First-principles data

| Formula | System | Functional | Remark | Result |
|---|---|---|---|---|
| clean Si(001)-(2×1) surface | reaction SiHCl3(g) → SiCl3* + H* (dissociative adsorption) at the two atoms of one dimer (bare Si and bare Si), in-plane supercell area 2.36 nm² | transition-state theory on HSE06-D3(BJ)//r2SCAN+rVV10 | r2SCAN+rVV10 missed its lab check on barriers | log10 of the rate constant of crossing the barrier in s⁻¹ (from the adsorbed state, 800 °C) 10.7; log10 of the rate constant of crossing the barrier in s⁻¹ (from the adsorbed state, 1000 °C) 10.9 |
| H-covered Si(001)-2×1, with its top two layers of Ge | reaction H* + H* → H2(g) (recombinative desorption; both atoms leave one Ge atom) with both atoms from the first of two neighbouring top atoms that aren't dimerised (GeH-H and GeH-H), in-plane supercell area 2.36 nm² | transition-state theory on rev-vdW-DF2//r2SCAN+rVV10 | r2SCAN+rVV10 missed its lab check on barriers | log10 of the rate constant of crossing the barrier in s⁻¹ (400 °C) 2.9; log10 of the rate constant of crossing the barrier in s⁻¹ (600 °C) 5.4; log10 of the rate constant of crossing the barrier in s⁻¹ (800 °C) 7.0; log10 of the rate constant of crossing the barrier in s⁻¹ (1000 °C) 8.1 |
| OH-functionalized amorphous SiO₂ (4.1 groups/nm²) | reaction O-H* + SiH3(NiPr2) → O-SiH2(NiPr2)* + H2 (first ligand exchange), A_cell = 1.45 nm² | transition-state theory on r2SCAN+rVV10 | this method missed its lab check on barriers; one patch of a glass that a learned potential made | log10 of the rate constant of crossing the barrier in s⁻¹ (from the adsorbed state, 100 °C) -5.9; log10 of the rate constant of crossing the barrier in s⁻¹ (from the adsorbed state, 200 °C) -1.9; log10 of the rate constant of crossing the barrier in s⁻¹ (from the adsorbed state, 300 °C) 0.7; log10 of the rate constant of crossing the barrier in s⁻¹ (from the adsorbed state, 400 °C) 2.5 |